{"compound": "rhombohedral Ba2MgC6O6N6", "space_group": "R-3", "method": "r2SCAN with HSE06 band edges", "p-type Fermi-level pinning energy relative to the valence band maximum [eV]": 1.83, "depth of the n-type pinning level below EC [eV]": 1.28}
{"compound": "trigonal BiGeTe3", "space_group": "P-31m", "method": "r2SCAN+rVV10 with HSE06 band edges", "p-type Fermi-level pinning energy relative to the valence band maximum [eV]": -0.36, "depth of the n-type pinning level below EC [eV]": 0.10}
{"compound": "diamond-cubic Ge", "space_group": "Fd-3m", "method": "r2SCAN with HSE06 band edges", "p-type Fermi-level pinning energy relative to the valence band maximum [eV]": -1.67, "depth of the n-type pinning level below EC [eV]": -0.43}
{"compound": "monoclinic SbO2F", "space_group": "Cc", "method": "r2SCAN with HSE06 band edges", "p-type Fermi-level pinning energy relative to the valence band maximum [eV]": 2.22, "depth of the n-type pinning level below EC [eV]": 0.19}
{"compound": "orthorhombic SrLu2O4", "space_group": "Pnma", "method": "r2SCAN with HSE06 band edges", "p-type Fermi-level pinning energy relative to the valence band maximum [eV]": 0.38, "depth of the n-type pinning level below EC [eV]": 0.26}
{"compound": "tetragonal Cu2HgSnS4", "space_group": "I-42m", "method": "r2SCAN with HSE06 band edges", "p-type Fermi-level pinning energy relative to the valence band maximum [eV]": 0.18, "depth of the n-type pinning level below EC [eV]": -0.02}
{"compound": "Cu3GaAl2Se6", "space_group": "C2", "method": "r2SCAN with HSE06 band edges", "p-type Fermi-level pinning energy relative to the valence band maximum [eV]": -0.23, "depth of the n-type pinning level below EC [eV]": 0.86}
{"compound": "cubic perovskite CsCaF3", "space_group": "Pm-3m", "method": "r2SCAN with HSE06 band edges", "remark": "only lower bounds", "p-type Fermi-level pinning energy relative to the valence band maximum [eV]": 0.10, "depth of the n-type pinning level below EC [eV]": 0.81}
{"compound": "wurtzite-stannite Cu2CdSnS4", "method": "r2SCAN with HSE06 band edges", "p-type Fermi-level pinning energy relative to the valence band maximum [eV]": 0.21, "depth of the n-type pinning level below EC [eV]": 0.21}
{"compound": "monoclinic La2Ti2O7", "space_group": "P21", "method": "r2SCAN with HSE06 band edges", "remark": "only lower bounds", "p-type Fermi-level pinning energy relative to the valence band maximum [eV]": 1.65, "depth of the n-type pinning level below EC [eV]": -0.15}
{"compound": "monoclinic SrMgB2O5", "space_group": "P21/c", "method": "r2SCAN with HSE06 band edges", "remark": "only lower bounds", "p-type Fermi-level pinning energy relative to the valence band maximum [eV]": 0.83, "depth of the n-type pinning level below EC [eV]": 1.14}
{"compound": "rhombohedral ordered Cd0.8Zn0.2Te", "space_group": "R3m", "method": "r2SCAN+rVV10 with HSE06 band edges", "p-type Fermi-level pinning energy relative to the valence band maximum [eV]": -0.38, "depth of the n-type pinning level below EC [eV]": -0.14}
{"compound": "Gd2S3-type Y2O3", "method": "r2SCAN with HSE06 band edges", "p-type Fermi-level pinning energy relative to the valence band maximum [eV]": 0.96, "depth of the n-type pinning level below EC [eV]": -0.78}
{"compound": "rhombohedral AgBiP2Se6", "space_group": "R-3", "method": "r2SCAN+rVV10 with HSE06 band edges", "p-type Fermi-level pinning energy relative to the valence band maximum [eV]": -0.06}
{"compound": "monoclinic SiSe2", "space_group": "P21/c", "method": "r2SCAN+rVV10 with HSE06 band edges", "remark": "only lower bounds", "p-type Fermi-level pinning energy relative to the valence band maximum [eV]": -0.52, "depth of the n-type pinning level below EC [eV]": -0.23}
{"compound": "Cu2InGaTe2Se2", "space_group": "C2", "method": "r2SCAN+rVV10 with HSE06 band edges", "p-type Fermi-level pinning energy relative to the valence band maximum [eV]": -0.29, "depth of the n-type pinning level below EC [eV]": 0.35}
{"compound": "o-SiP", "method": "r2SCAN+rVV10 with HSE06 band edges", "p-type Fermi-level pinning energy relative to the valence band maximum [eV]": -0.31, "depth of the n-type pinning level below EC [eV]": -0.55}
{"compound": "monoclinic Sr(SCN)2", "space_group": "C2/c", "method": "r2SCAN with HSE06 band edges", "p-type Fermi-level pinning energy relative to the valence band maximum [eV]": 1.23, "depth of the n-type pinning level below EC [eV]": 1.83}
{"compound": "monoclinic PdGeS3", "space_group": "C2/m", "method": "r2SCAN+rVV10 with HSE06 band edges", "p-type Fermi-level pinning energy relative to the valence band maximum [eV]": 0.05, "depth of the n-type pinning level below EC [eV]": -0.12}
{"compound": "monoclinic ordered Sc2Se0.5S2.5", "space_group": "C2/m", "method": "r2SCAN with HSE06 band edges", "p-type Fermi-level pinning energy relative to the valence band maximum [eV]": 0.99, "depth of the n-type pinning level below EC [eV]": -1.09}
{"compound": "triclinic SbPS4", "space_group": "P-1", "method": "r2SCAN+rVV10 with HSE06 band edges", "p-type Fermi-level pinning energy relative to the valence band maximum [eV]": 0.47, "depth of the n-type pinning level below EC [eV]": 0.58}
{"compound": "orthorhombic LaGaO3", "space_group": "Pnma", "method": "r2SCAN with HSE06 band edges", "p-type Fermi-level pinning energy relative to the valence band maximum [eV]": 1.09, "depth of the n-type pinning level below EC [eV]": 1.11}
{"compound": "tetradymite-type Bi2TeSe2", "method": "r2SCAN+rVV10 with HSE06 band edges", "p-type Fermi-level pinning energy relative to the valence band maximum [eV]": 0.16, "depth of the n-type pinning level below EC [eV]": 0.12}
{"compound": "rhombohedral Cu4SnP10", "space_group": "R3m", "method": "r2SCAN with HSE06 band edges", "p-type Fermi-level pinning energy relative to the valence band maximum [eV]": 0.07, "depth of the n-type pinning level below EC [eV]": -0.66}
{"compound": "trigonal ordered Ge0.25Si0.75O2", "space_group": "P3221", "method": "r2SCAN with HSE06 band edges", "remark": "only lower bounds", "p-type Fermi-level pinning energy relative to the valence band maximum [eV]": 0.63}
{"compound": "hexagonal ordered W0.5Mo0.5Se2", "space_group": "P-6m2", "method": "r2SCAN+rVV10 with HSE06 band edges", "remark": "only lower bounds", "p-type Fermi-level pinning energy relative to the valence band maximum [eV]": -1.35, "depth of the n-type pinning level below EC [eV]": -0.98}
{"compound": "orthorhombic Ag3AsS4", "space_group": "Pmn21", "method": "r2SCAN with HSE06 band edges", "p-type Fermi-level pinning energy relative to the valence band maximum [eV]": 0.14, "depth of the n-type pinning level below EC [eV]": 0.32}
{"compound": "orthorhombic Zn2VN3", "space_group": "Cmc21", "method": "r2SCAN with HSE06 band edges", "p-type Fermi-level pinning energy relative to the valence band maximum [eV]": 1.05, "depth of the n-type pinning level below EC [eV]": -0.45}
{"compound": "monoclinic Ga2Te3", "space_group": "Cc", "method": "r2SCAN+rVV10 with HSE06 band edges", "p-type Fermi-level pinning energy relative to the valence band maximum [eV]": -0.25, "depth of the n-type pinning level below EC [eV]": 0.18}
{"compound": "orthorhombic BaB2Se4", "space_group": "Cccm", "method": "r2SCAN+rVV10 with HSE06 band edges", "remark": "only lower bounds", "p-type Fermi-level pinning energy relative to the valence band maximum [eV]": -0.35, "depth of the n-type pinning level below EC [eV]": 0.78}
{"compound": "2H-AgCoO2", "space_group": "P63/mmc", "method": "r2SCAN with HSE06 band edges", "p-type Fermi-level pinning energy relative to the valence band maximum [eV]": -0.63, "depth of the n-type pinning level below EC [eV]": 0.43}
{"compound": "monoclinic CaBi2O4", "space_group": "C2/m", "method": "r2SCAN with HSE06 band edges", "p-type Fermi-level pinning energy relative to the valence band maximum [eV]": 1.20, "depth of the n-type pinning level below EC [eV]": 0.14}